DFT results

PtSe2, Ga substituting for Pt in a sheet, 1 in 12 by vdW-DF3-opt1 => work function 5.83 eV
BaIr8P4 [I4/m], (110) surface, 22.0 Å film by DFT-HSE06 => work function 5.19 eV